Computed values

Formula & Space group & Case & Method & Remark & Ta-rich activation energy for diffusion via equilibrium vacancies [eV] & Si-rich activation energy for diffusion via equilibrium vacancies [eV] \\
\hline
tantalum disilicide (TaSi$_2$) & P6$_2$22, no. 180 & vacancy-mediated migration of Mn, Ta-site species + V_Ta pair, chemical-potential range cut off by elemental precipitation or spontaneous vacancies, stability against other compounds not imposed & PBEsol on r2SCAN geometries & the same calculation in r2SCAN missed its lab check; an upper bound; a lower path may be missing; diffusion in real samples may be far faster & 8.81 & 7.06 \\